DFT results

BiTaO4 (space group I41/amd) / r2SCAN+rVV10 / maximum M_2 (longitudinal acoustic mode): 1.95 10⁻¹⁵ s³/kg / largest Brillouin scattering figure of merit n⁷p²/ρv: 79.0 10⁻⁹ m² s/kg / orientation-averaged dn/dp: 1.47 10⁻³ per GPa / max. stress optical coefficient (SOC): 27.89 per TPa
monoclinic InGa7N8 (indium gallium nitride) (space group Cm) / r2SCAN+rVV10 / maximum M_2 (longitudinal acoustic mode): 5.55 10⁻¹⁵ s³/kg / largest Brillouin scattering figure of merit n⁷p²/ρv: 176 10⁻⁹ m² s/kg / orientation-averaged dn/dp: -5.42 10⁻³ per GPa / max. stress optical coefficient (SOC): 4.82 per TPa